| Compound | Space group | Functional | Result |
|---|---|---|---|
| ordered CoSn₀.₂₅Si₁.₇₅ | P4̄3m, no. 215 | LAK | electronic density of states near the Fermi level (within about 0.4 eV) 0.320 states/eV per atom |
| La₆Sb₃Se₂S | C2/m, no. 12 | HSE06 | electronic density of states near the Fermi level (within about 0.4 eV) 0.350 states/eV per atom; frequency of the highest optical mode at Γ in the computed cell 196.0 cm-1; ΔE_mix vs. P4/mmm La₂SbSe and P4/mmm La₂SbS -1.009 meV per atom |
| Sn3CdZn2O6 | P3m1 | AM05+U | electronic density of states near the Fermi level (within about 0.4 eV) 0.177 states/eV per atom |
| Ta3W3Li4 | Amm2 | HSE06 | electronic density of states near the Fermi level (within about 0.4 eV) 0.602 states/eV per atom; frequency of the highest optical mode at Γ in the computed cell 408.1 cm-1 |
| ordered ZrAsTe₀.₅Se₀.₅ | Imm2, no. 44 | LAK | electronic density of states near the Fermi level (within about 0.4 eV) 0.190 states/eV per atom |
| LaZrPb | P4/nmm | HSE06 | electronic density of states near the Fermi level (within about 0.4 eV) 0.858 states/eV per atom |
| tantalum(IV) selenide | P6̄m2, no. 187 | mBEEF | electronic density of states near the Fermi level (within about 0.4 eV) 0.641 states/eV per atom |
| intermetallic Rh₃CuAl₂ | P4/mmm, no. 123 | r2SCAN | electronic density of states near the Fermi level (within about 0.4 eV) 0.549 states/eV per atom |
| intermetallic Mg₃Hf₃NiPd₅ | Cmm2, no. 35 | rev-vdW-DF2 | electronic density of states near the Fermi level (within about 0.4 eV) 0.580 states/eV per atom |
| TaSi₅Mo₂Ru₄ | I4/mmm, no. 139 | rMS-RPBEl | electronic density of states near the Fermi level (within about 0.4 eV) 0.464 states/eV per atom |
| TaNb2N3 | P-62c | LDA | electronic density of states near the Fermi level (within about 0.4 eV) 0.161 states/eV per atom; ΔE_mix vs. P6̄2m TaN and P6̄2m NbN -8.321 meV per atom |
| Ca3LaFe4C4 | I4mm | r2SCAN | electronic density of states near the Fermi level (within about 0.4 eV) 0.712 states/eV per atom |